At the PET-OMat-S (machine-learned potential) level, ZrHf4C5 (R-3m, rhombohedral) shows a bulk modulus of 231 GPa. According to HSE, a (11-20) surface slab of sodium bismuth sulfide (NaBiS2) (~8 Å slab cut parallel to the {110} planes of the cubic parent structure) has a calculated smallest direct gap of 2.660 eV. According to PBE+D3, the (001) surface of cubic RbBH4 (F-43m) (7.0 Å film) has an electron affinity of 0.99 eV. At the GGA-PBEsol level, a (10-10) slab of manganese antimonide (MnSb) (P6_3/mmc, hexagonal) (film thickness 6.9 Å) shows a work function of 4.72 eV. According to GGA-PBE, Zn substituting for Ag in Ag (Fm-3m) (1 in 27) has a lattice constant a of 4.140 Å, a mean distance from the doped site to its 12 nearest neighbours of 2.907 Å and a change in volume per atom of -0.477 %. At the GGA-PBEsol level, a (100) slab of zirconium titanate (ZrTiO4) (I-4m2, tetragonal) (film thickness 3.9 Å) shows an ionization potential of 7.21 eV. At the r²SCAN level, Ru3AlZr2 (P-3m1, trigonal) shows an energy of formation of -0.78 eV per atom. At the GGA-PBEsol level, a (11-20) slab of WHfC (P3m1, trigonal) (film thickness 6.2 Å) shows a mean distance to the nearest neighbour of 2.088 Å, a distance between the film's outermost nuclei of 4.720 Å and a shortest distance between two atoms of 1.991 Å. According to GGA-PBEsol, the (111) surface of Co (Fm-3m) (18.3 Å film) (remark: doubtful: it includes the strain energy of another functional's geometry) has a surface energy of 2.46 J/m². In experiments on Co (Fm-3m), the mean surface energy is 2.282 J/m² (high temperature, near melting point). At the GGA-PBEsol level, the (0001) surface of alpha-quartz SiO2 (P3121) (12.7 Å film) shows a mean distance to the nearest neighbour of 1.611 Å, a distance between the film's outermost nuclei of 11.85 Å and a shortest distance between two atoms of 1.529 Å. According to GGA-PBE, a substitutional Sb impurity at the Si site (SbSi) in Ti3Si3N8 (P-6, hexagonal) (sublattice concentration 1/9) has a lattice constant a of 8.151 Å, a lattice constant c of 3.104 Å, a mean distance from the doped site to its 4 nearest neighbours of 2.074 Å and a change in volume per atom of 2.902 %. At the GGA-PBE level, GaAlO3 (R3c, rhombohedral) (remark: doubtful: it includes the strain energy of another functional's geometry) shows an energy of formation of -2.39 eV per atom.